First-principles data

La2BiAs (space group P4/mmm)
functional: HSE
D(E) averaged from about 0.2 eV below to about 0.2 eV above EF: 0.052 states/eV per atom

SrPd2SnP (space group I4mm), on the lattice of SrPd2GeP
functional: GGA-PBEsol
D(E) averaged from about 0.2 eV below to about 0.2 eV above EF: 0.388 states/eV per atom

cubic SrNbO3
functional: r²SCAN
D(E) averaged from about 0.2 eV below to about 0.2 eV above EF: 0.243 states/eV per atom

Co2C (space group Pnnm)
functional: DFT-LDA
remark: doubtful: the average over energy may be far from the value at the Fermi level itself, and can even change the other way
D(E) averaged from about 0.2 eV below to about 0.2 eV above EF: 0.943 states/eV per atom

Pt3GeS4 (space group Pmm2), fixed Ni3GeS4 cell
functional: HISS
D(E) averaged from about 0.2 eV below to about 0.2 eV above EF: 0.317 states/eV per atom

HfAgF6 (space group Fm-3m)
functional: GGA-PBEsol
D(E) averaged from about 0.2 eV below to about 0.2 eV above EF: 0.682 states/eV per atom

Pt5Ag (space group P4/mmm), +1.6% isotropic strain within the (100) plane
functional: GGA-PBEsol
D(E) averaged from about 0.2 eV below to about 0.2 eV above EF: 1.430 states/eV per atom
total energy per atom referenced to zero strain: 8.611 meV atom⁻¹
average of the two in-plane principal stresses (tension taken as positive): 5.633 GPa

ZrNbGe (space group P4/nmm)
functional: DFT-LDA
D(E) averaged from about 0.2 eV below to about 0.2 eV above EF: 0.414 states/eV per atom